{"compound": "FeRuRhGe", "space_group": "F-43m", "method": "HISS", "magnetic moment [Bohr magnetons per atom]": 1.25}
{"compound": "Pb5ZnS5Te", "space_group": "Cm", "method": "PET-OMat-S (machine-learned potential)", "shear modulus (VRH average) [GPa]": 12.63, "VRH Young's modulus [GPa]": 32.88, "Poisson's ratio νH in the Hill approximation": 0.302, "longitudinal wave velocity of the polycrystalline aggregate [km/s]": 2.576, "isotropic aggregate VS [km/s]": 1.373, "Debye temperature ΘD from the average sound velocity [K]": 149.2}
{"compound": "RhCuAl₃", "space_group": "I4mm", "method": "DFT (PBEsol)", "remark": "without LO-TO splitting", "maximum zone-center phonon frequency (no LO-TO splitting) [1/cm]": 348}
{"compound": "TaPd₂In", "space_group": "P4/mmm", "method": "HISS", "calculated electronic band gap [eV]": 0.00}